First-principles data

Task: estimate the r2SCAN meta-GGA result for the Sn2Rh(101) surface (I4/mcm, #140) (4.2 Å film).
Answer: density of electronic states g(E) within roughly 0.2 eV on either side of the Fermi level 0.616 states/eV per atom

Q: What does HSE06 hybrid DFT give for the Pd2Y7Se2(010) surface (Imm2, #44) (15.2 Å film)?
A: The density of electronic states g(E) within roughly 0.2 eV on either side of the Fermi level is 0.762 states/eV per atom.

Task: estimate the DFT (PBEsol) result for a film with its surfaces parallel to the (100) planes of CoFeSrSi2 (about 12 Å thick, with Eu for the outermost Sr).
Answer: density of electronic states g(E) within roughly 0.2 eV on either side of the Fermi level 0.888 states/eV per atom, spin polarisation in the vicinity of the Fermi level 16.52 % and largest on-site spin moment 6.731 Bohr magnetons

Q: What does r²SCAN+D3(BJ) give for a freestanding sheet of TaHf2Se6 (R-3, #148) (2 layers)?
A: The density of electronic states g(E) within roughly 0.2 eV on either side of the Fermi level is 0.411 states/eV per atom.

Q: What does r2SCAN meta-GGA give for the Ag3La5(110) surface (P4/mmm, #123) (8.0 Å film)?
A: The density of electronic states g(E) within roughly 0.2 eV on either side of the Fermi level is 1.009 states/eV per atom.

Q: What does r²SCAN-L give for the (10-10) surface of Sc3RhAl3Sn2 (P-62m) (18.0 Å film)?
A: The density of electronic states g(E) within roughly 0.2 eV on either side of the Fermi level is 0.400 states/eV per atom.

Task: estimate the DFT (PBEsol) result for the Pd8W(110) surface (I4/mmm, #139) (5.8 Å film).
Answer: density of electronic states g(E) within roughly 0.2 eV on either side of the Fermi level 0.766 states/eV per atom

Task: estimate the DFT (PBEsol) result for the CoVGe(100) surface (Pnma, #62) (8.9 Å film).
Answer: density of electronic states g(E) within roughly 0.2 eV on either side of the Fermi level 0.648 states/eV per atom

Task: estimate the r2SCAN meta-GGA result for a film with its surfaces parallel to the (11-20) planes of NiCo2TaSi5 (about 8 Å thick (on the ordered crystal's own axes)).
Answer: density of electronic states g(E) within roughly 0.2 eV on either side of the Fermi level 0.444 states/eV per atom

Task: estimate the DFT (PBEsol) result for the (001) surface of NiZnAs (P4/nmm) (11.0 Å film).
Answer: density of electronic states g(E) within roughly 0.2 eV on either side of the Fermi level 0.604 states/eV per atom

Q: What does r²SCAN+SOC give for the (101) surface of AuAg4 (I4/mmm) (8.5 Å film)?
A: The density of electronic states g(E) within roughly 0.2 eV on either side of the Fermi level is 0.294 states/eV per atom.

Q: What does r²SCAN+SOC give for the Al4Pt2RhRu(110) surface (P4mm, #99) (8.7 Å film)?
A: The density of electronic states g(E) within roughly 0.2 eV on either side of the Fermi level is 0.304 states/eV per atom.